DFT results

Q: What does r²SCAN+rVV10 give for the etch step (*O)Si(OH)3 + H2O(g) → *OH + Si(OH)4(g) (H2O breaking the last Si-O back bond; once the site has reacted with 2 H2O) on non-crystalline SiO₂ with free OH at an areal density of 1.4 nm⁻² (initial coordination shell of the reacting Si: 4 O at 1.62, 1.63, 1.63 and 1.64 Å, scissile bond 1.64 Å, supercell area 1.45 nm²) (remark: one patch of a glass that a learned potential made; one site of one small amorphous model; the surface is metastable, as it has a lower form)?
A: The Si-O distance at the transition state (a bond that the reaction forms) is 1.74 Å, the O-H distance at the transition state (a bond that the reaction forms) is 1.53 Å, the oxygen–hydrogen separation in the transition state for the bond that breaks is 1.02 angstrom, the silicon–oxygen separation in the transition state for the bond that breaks is 2.27 angstrom and the transition-state imaginary frequency ν‡ (lower limit) is 224 1/cm.

Task: estimate the r²SCAN+rVV10 result for the reaction SiH3(NiPr2) → SiH3* + NiPr2* (dissociative adsorption) on bare anatase TiO2(101) (1.16 nm² cell).
Answer: TS bond length of the new Si-O bond 1.75 angstrom, TS bond length of the new N-Ti bond 2.25 angstrom and saddle-point distance R(Si···N) of the bond broken in the reaction 2.08 angstrom